{"compound": "Y2PdAg", "space_group": "P21/m", "method": "r2SCAN", "hyperbolic window width [eV]": 0.00, "mean imaginary dielectric constant ε₂ due to interband transitions at wavelengths of 800 to 2500 nm": 37}
{"compound": "Zr4PN2", "space_group": "Cmcm, no. 63", "method": "r2SCAN", "hyperbolic window width [eV]": 0.00, "mean imaginary dielectric constant ε₂ due to interband transitions at wavelengths of 800 to 2500 nm": 39}
{"compound": "CaIn5Ga intermetallic", "space_group": "P4/mmm, no. 123", "method": "r2SCAN", "hyperbolic window width [eV]": 0.00, "mean imaginary dielectric constant ε₂ due to interband transitions at wavelengths of 800 to 2500 nm": 53}
{"compound": "Cu2AgGa8 intermetallic", "space_group": "C2/m, no. 12", "method": "r2SCAN", "hyperbolic window width [eV]": 0.00, "mean imaginary dielectric constant ε₂ due to interband transitions at wavelengths of 800 to 2500 nm": 85}
{"compound": "BaYPd4In2 intermetallic", "space_group": "P-6m2, no. 187", "method": "r2SCAN", "hyperbolic window width [eV]": 0.00, "mean imaginary dielectric constant ε₂ due to interband transitions at wavelengths of 800 to 2500 nm": 26}
{"compound": "Sc2Ni2Be intermetallic", "space_group": "C2/c, no. 15", "method": "r2SCAN", "hyperbolic window width [eV]": 0.00, "mean imaginary dielectric constant ε₂ due to interband transitions at wavelengths of 800 to 2500 nm": 44}
{"compound": "La2Sc3 intermetallic", "space_group": "R-3m, no. 166", "method": "r2SCAN", "hyperbolic window width [eV]": 0.00, "mean imaginary dielectric constant ε₂ due to interband transitions at wavelengths of 800 to 2500 nm": 54}
{"compound": "Sr5LaIn6 intermetallic", "space_group": "Cmmm, no. 65", "method": "r2SCAN", "hyperbolic window width [eV]": 0.00, "mean imaginary dielectric constant ε₂ due to interband transitions at wavelengths of 800 to 2500 nm": 24}
{"compound": "copper gold germanide (CuAuGe)", "space_group": "P4/nmm, no. 129", "method": "r2SCAN", "hyperbolic window width [eV]": 0.00, "mean imaginary dielectric constant ε₂ due to interband transitions at wavelengths of 800 to 2500 nm": 33}
{"compound": "TaNb2Mo2 intermetallic", "space_group": "Cmcm, no. 63", "method": "r2SCAN", "hyperbolic window width [eV]": 0.00, "mean imaginary dielectric constant ε₂ due to interband transitions at wavelengths of 800 to 2500 nm": 34}
{"compound": "La4Pd3Au intermetallic", "space_group": "Pmm2, no. 25", "method": "r2SCAN", "hyperbolic window width [eV]": 0.00, "mean imaginary dielectric constant ε₂ due to interband transitions at wavelengths of 800 to 2500 nm": 24}
{"compound": "SrYAl6 intermetallic", "space_group": "Pmm2, no. 25", "method": "r2SCAN", "hyperbolic window width [eV]": 0.00, "mean imaginary dielectric constant ε₂ due to interband transitions at wavelengths of 800 to 2500 nm": 43}